Computed values

[PBEsol ΔSCF on r2SCAN+rVV10 geometries] amorphous Al2O3 with 7.2 OH per nm², surface Al atom (bonded to 5 O, and to N of the adsorbate; 1.8 Å below the adsorbate-free surface's top heavy atom) beside intact adsorbed NMe3, coverage 0.90 per nm² (remark: one small patch, and a learned potential made the glass; the surface is metastable, as it has a lower form; its calibration, in a metal, may not carry over): core-level Al 2p3/2 binding energy (from the vacuum level of the adsorbate-free surface, calibrated to one measured line) = 79.48 eV
[r2SCAN with semicore states] amorphous InGaZnO4 (cooled at 3 K/ps), O atom (bonded to 1 In, 1 Ga and 2 Zn at 1.86 to 2.17 Å) (the higher in coupling of 2 such), defect-free, quenched sample 1 (remark: such values missed their lab check; a learned potential made the glass): quadrupole coupling C_Q of ¹⁷O = 2.82 MHz
[TASK on r2SCAN geometries] rhombohedral InGaZnO₄ (R3m) with Sr substituting for 25% of the Zn (3.1×10²¹ dopants per cm³), gallium and zinc occupying different crystal layers, neutral dopant superlattice, r2SCAN cell parameters of the undoped host, SOC excluded (remark: not checked against measurements): shift of the valence band edge on doping (aligned at the host's cores) = -0.292 eV, spectral weight kept by the valence band edge = 74 %, share of the valence band edge on Sr = 1.9 %, shift of the conduction band edge on doping (aligned at the host's cores) = 0.177 eV, spectral weight kept by the conduction band edge = 90 %, share of the conduction band edge on Sr = 1.0 %
[ωB97M-V/C-PCM//B3LYP-D4] aqueous oxidation of the Si-Si bond of Si(SiH3)(PH2)(OH)-SiH3 (a cluster model of silicon with phosphorus) by H2O2, 3 extra explicit H2O, [etchant] = 1 M, multistep oxidation pathway (remark: this method missed its lab check): Gibbs energy barrier at 25 °C (largest rise from the reactants or any minimum reached first) = 118.0 kJ/mol, log10 of the Eyring rate per bond in s⁻¹ (25 °C, 1 mol/L of etchant) = -7.9
[DFT-HSE06] α-OSn (space group P4/nmm), Zn_{Sn}, using elemental reference phases for the atomic chemical potentials (remark: an unsure finite-size correction; not checked against measurements): formation energy with Fermi level in mid gap = 0.13 eV, most stable charge with Fermi level in mid gap = 0.00 e, formation energy with Fermi level at valence band top (charge 0) = 0.13 eV
[DLPNO-CCSD(T)/CBS//B3LYP-D4 plus ωB97M-V/SMD solvation] the aqueous reaction CH3C(O)OOH + SiH3(GeH3) → CH3COOH + SiH2(OH)(GeH3), undissociated molecules at 1 mol/L in pure water, no explicit solvent (remark: checked against only a few measurements): Gibbs energy of reaction at 25 °C = -419.7 kJ/mol
[r2SCAN+rVV10] Ru(0001) surface with a 1/4 ML p(2×2) oxygen adlayer in hcp hollow sites, Cl atom (bonded to Al; one of 2 alike) of intact adsorbed AlCl3, θ = 0.99 nm⁻²: bond length Cl-Al = 2.09 Å, height above the adsorbate-free surface's top heavy atom = 2.9 Å
[r2SCAN-D4//ωB97X-D3(BJ)] the gas-phase dissociative ionization e⁻ + FeF(CO) → FeF⁺ + CO + 2 e⁻ (remark: not checked against measurements): thermochemical threshold energy at 0 K = 10.16 eV
[DD-RSH-CAM] zincblende Ge₀.₅Si₀.₅, Gd_{Si} (remark: this method missed its lab check): highest stable charge = 1 e, lowest stable charge = -1 e
[LAK on r2SCAN geometries] amorphous Ga-Zn-O with Ga:Zn = 1:5, Zn atom (neighbours O at 1.87 and 1.89 Å; nearest metal Zn at 2.64 Å; 1.74 Å from the defect) with the most spin in its sphere at an O vacancy (charge +1; the missing O was bonded to 4 Zn; nearest metals Zn at 1.7 Å, Zn at 1.9 Å, Zn at 2.1 Å, Zn at 2.5 Å and Zn at 3.4 Å) (remark: not checked against measurements; a learned potential made the glass; the isotropic part lacks core polarization; this form is never the stable one in HSE06): isotropic ⁶⁷Zn hyperfine coupling = 210 MHz, principal ⁶⁷Zn hyperfine value (smallest in size) = 197 MHz, principal ⁶⁷Zn hyperfine value (middle in size) = 203 MHz, principal ⁶⁷Zn hyperfine value (largest in size) = 228 MHz
[ωB97M(2)//PBE0-D3(BJ)] gas-phase reaction Ca(dmap)2 + H2O → Ca(OH)(dmap) + Hdmap, dmap: 1-dimethylamino-2-propoxo (remark: not checked against measurements): reaction enthalpy at 298 K = 50.8 kJ/mol
[RPBE//rev-vdW-DF2] the reaction Al(CH3CH(CH2)CH3)2(CH3)* → Al(CH3CH(CH2)CH3)2* + CH3* on Al-terminated Al3Ti(110) (remark: this method puts whole depositions too far uphill): reaction energy (each species adsorbed separately) = -0.50 eV
[transition-state theory on optB88-vdW//r2SCAN+rVV10] amorphous Si₂N₂O with surface coverages of 1.7 nm⁻² for NH₂, 3.4 nm⁻² for OH and 3.4 nm⁻² for NH, reaction O-H* + Ru(tmm)(CO)3 → O-Ru(CO)3(tmm·H)* (Ru(tmm)(CO)3 = tricarbonyl(trimethylenemethane)ruthenium), A = 1.18 nm², P = 10 Pa (remark: r2SCAN+rVV10 missed its lab check on sticking probabilities; its edge-sharing tetrahedra may be unusually reactive; one patch of a glass that a learned potential made; the product can fall back, so it assumes a further step that takes 1 s; the slab has a lower form): log10 of the net rate per site in s⁻¹, ignoring competing reactions (150 °C) = -6.6, log10 of the net rate per site in s⁻¹, ignoring competing reactions (250 °C) = -8.1, log10 of the net rate per site in s⁻¹, ignoring competing reactions (350 °C) = -9.0, log10 of the net rate per site in s⁻¹, ignoring competing reactions (450 °C) = -9.7
[r2SCAN+rVV10//rev-vdW-DF2] WBr₂(a) + H(a) → WBr(a) + HBr(a) on tetragonal WSi₂(112) (Si-terminated) (remark: this method puts whole depositions too far uphill): reaction energy (each species adsorbed separately) = 1.79 eV
[DFT-r2SCAN] amorphous In-Ga-O with In:Ga = 1:2, 14 O atoms (those within 4 Å of the defect) at an O vacancy holding one H (charge +1; as H on metal; the missing O was bonded to 2 In and 1 Ga; nearest metals Ga at 1.9 Å, In at 2.2 Å, In at 2.4 Å, Ga at 3.0 Å and Ga at 3.4 Å) (remark: not checked against measurements; a learned potential made the glass; without the cell's charged background, about 0.2 eV higher per unit of positive charge): mean initial-state O 1s binding-energy shift (relative to the same atoms without the defect) = 0.15 eV
[rev-vdW-DF2] AlMo₃ (space group Pm3̄n), (211)-oriented surface, outer planes as cut: Mo2/Al2Mo2/Mo2/Mo2 at depths of 0.0/0.5/1.0/2.0 Å (remark: not checked against measurements): work function = 4.49 eV